DFT results

rhombohedral Bi2Se3, interstitial Na (Na_i) / DD-RSH-CAM (remark: a lower state may be missing; this method missed its lab check) / highest stable charge q: 1 e / q_min (lowest stable charge state): 0.00 e
cubic CaF2, K-on-Ca substitution (K_Ca) / DD-RSH-CAM (remark: a further charge may be stable; this method missed its lab check) / highest stable charge q: 1 e / q_min (lowest stable charge state): -1 e
MgZn3Se4 (P-43m), As on Zn's site, an ordered alloy / r²SCAN with HSE06 band edges (remark: a charge may not be stable) / highest stable charge q: 2 e
rhombohedral BaTiO3 (R3m, #160), Au-on-Ba substitution (Au_Ba) / hybrid DFT (HSE06) (remark: a charge may not be stable; the carriers may be the host's own; a further charge may be stable) / highest stable charge q: 3 e
zinc-blende ZnS (F-43m, #216), Mo-on-Zn substitution (Mo_Zn) / hybrid DFT (HSE06) / highest stable charge q: 2 e / q_min (lowest stable charge state): -1 e
luzonite Ga3AlAs4 (P-43m), Au on Ga's site, an ordered alloy / DD-RSH-CAM (remark: a lower state may be missing) / highest stable charge q: 0.00 e
cubic ordered ZnSe0.25S0.75 (P-43m, #215), N-on-Se substitution (N_Se), alloy with ordered site occupancies / DD-RSH-CAM (remark: a charge may not be stable; a lower state may be missing; a further charge may be stable; this method missed its lab check) / highest stable charge q: 2 e
cubic ordered In0.25Al0.75P (P-43m, #215), Mg-on-Al substitution (Mg_Al), alloy with ordered site occupancies / r²SCAN with HSE06 band edges (remark: a further charge may be stable; this method missed its lab check) / highest stable charge q: 0.00 e / q_min (lowest stable charge state): -1 e
ferroelectric LiTaO3 (R3c, #161), Fe-on-Li substitution (Fe_Li) / DD-RSH-CAM (remark: a further charge may be stable; this method missed its lab check) / highest stable charge q: 4 e / q_min (lowest stable charge state): -1 e
cubic ordered Mg0.125Zn0.875Se (F-43m, #216), Ge-on-Zn substitution (Ge_Zn), ordered-alloy cell, site 4b, Se coordination number 4, mean interatomic distance to these Se atoms 2.47 Å / hybrid DFT (HSE06) (remark: a further charge may be stable) / highest stable charge q: 2 e / q_min (lowest stable charge state): 0.00 e
cristobalite-like GeSe2 (I-42d, #122), Pd-on-Ge substitution (Pd_Ge) / r²SCAN+rVV10 with HSE06 band edges / highest stable charge q: 1 e
cubic Dy2O3, Re-on-Dy substitution (Re_Dy), at the 8a Wyckoff position with 6 O nearest neighbours, average distance 2.28 Å / DD-RSH-CAM / highest stable charge q: 4 e / q_min (lowest stable charge state): -1 e
antiferroelectric PbZrO3, Co-on-Zr substitution (Co_Zr) / r²SCAN with HSE06 band edges (remark: a further charge may be stable; this method missed its lab check) / highest stable charge q: 7 e / q_min (lowest stable charge state): -5 e
rock-salt PbSe (Fm-3m), interstitial Mn / r²SCAN+rVV10 with HSE06 band edges (remark: a lower state may be missing; a further charge may be stable; this method missed its lab check) / highest stable charge q: 2 e / q_min (lowest stable charge state): 1 e
wurtzite BeO (P63mc, #186), Ce-on-Be substitution (Ce_Be) / r²SCAN with HSE06 band edges (remark: not checked against measurements) / highest stable charge q: 2 e / q_min (lowest stable charge state): -3 e
cubic ordered Ga0.75Al0.25P (P-43m, #215), interstitial Pt (Pt_i), alloy with ordered site occupancies / r²SCAN with HSE06 band edges (remark: a lower state may be missing; a charge may not be stable) / highest stable charge q: 2 e
hexagonal MoTe2, I-on-Te substitution (I_Te) / DD-RSH-CAM (remark: this method missed its lab check) / highest stable charge q: 1 e / q_min (lowest stable charge state): -1 e
zircon (ZrSiO4), Ge-on-Zr substitution (Ge_Zr) / hybrid DFT (HSE06) (remark: the carriers may be the host's own; a charge may not be stable) / highest stable charge q: 2 e
rutile MgF2 (P42/mnm), Mn on Mg's site / DD-RSH-CAM (remark: the carriers may be the host's own; a charge may not be stable; this method missed its lab check) / highest stable charge q: 3 e
cubic ordered AlSb0.75As0.25 (P-43m, #215), Rh-on-Al substitution (Rh_Al), alloy with ordered site occupancies / r²SCAN+rVV10 with HSE06 band edges (remark: a lower state may be missing; a further charge may be stable) / highest stable charge q: 1 e
FeSi-type RuSi (P213, #198), interstitial K (K_i) / hybrid DFT (HSE06) (remark: the carriers may be the host's own; a lower state may be missing; the guest may have taken a host atom's site; a further charge may be stable; this method missed its lab check) / highest stable charge q: 1 e / q_min (lowest stable charge state): 0.00 e